DFT results

Crystal & Space group & Method & Theoretical max. energy gap near E_F [eV] & Theoretical energy of the lowest unoccupied state relative to the highest occupied state [eV] \\
\hline
Zn₃SSe₂ & I4̄m2 & GGA-PBEsol & 1.441 & 1.441 \\